YSc2Al3N6 in No. 12, biaxial ε∥ = -1%, (001) plane; GGA-PBEsol; atomic volume 10.3 Å3/atom
TiVGe4 in No. 22, under uniaxial strain of +1.6% in the [100] direction; GGA-PBE; density of states N(E) averaged over approximately EF ± 0.2 eV 0.467 states/eV per atom; elastic strain energy 2.046 meV atom⁻¹; uniaxial stress σ (positive in tension) 2.717 GPa